Calculated properties

[r2SCAN-D4/SMD//B3LYP-D4] the aqueous cleavage of the Si-N bond of SiF3-N(SiH3)2 (a cluster model of silicon nitride) by HF2⁻, 2 further explicit waters, etchant at 1 mol/L, associative path (remark: this method missed its lab check; ωB97M-V's Si-N barriers are far below those from measured etch rates): Gibbs energy of activation at 25 °C taken as the largest increase from the reactants or any preceding minimum = 33.1 kJ/mol, log10(k_Eyring/s⁻¹) per bond at 25 °C with 1 mol/L etchant = 7.0
[ωB97M-V/SMD//B3LYP-D4] the aqueous cleavage of the Si-N bond of Si(NH2)2(OH)-NH2 (a cluster model of silicon nitride) by OH⁻ with N(CH3)4⁺, 3 further explicit waters, etchant at 1 mol/L, its parts already together, an alternative to the lowest path found, direct path with no adduct (remark: this method missed its lab check; ωB97M-V's Si-N barriers are far below those from measured etch rates): Gibbs energy of activation at 25 °C taken as the largest increase from the reactants or any preceding minimum = 75.2 kJ/mol
[r2SCAN-D4/SMD//B3LYP-D4] aqueous PAA + HF oxidation of the Si–Ge bond of SiH(GeH3)2–GeH3, a SiGe cluster model, extra explicit H2O: 3, etchant: 1 M and preassociated, oxidation: single-step (remark: this method missed its lab check; ωB97M-V's barriers for Ge and SiGe are far above those from measured etch rates): Gibbs energy of activation at 25 °C taken as the largest increase from the reactants or any preceding minimum = 78.7 kJ/mol, decadic logarithm of the Eyring–Polanyi rate per bond in s⁻¹ at 25 °C with the pre-formed etchant complex at 1 mol dm⁻³ = -1.0
[ωB97M-V/C-PCM//B3LYP-D4] Ti-O bond breaking by H2O2(aq), without O-O scission, in TiO2 modeled as a Ti(OH)2F-OTi(OH)3 cluster, +3 explicit H₂O, c(etchant) = 1 mol/L, metal first coordinates the entering group, alternative to the most favorable path found (remark: this method missed its lab check; the metal has fewer neighbors than in many solids, so may react far more easily than its film; the metal may hold too few waters; ωB97M-V's barriers on metals are below measured ones; forms with a further bridge, which can be much lower, were left out): Gibbs energy of activation at 25 °C taken as the largest increase from the reactants or any preceding minimum = 48.6 kJ/mol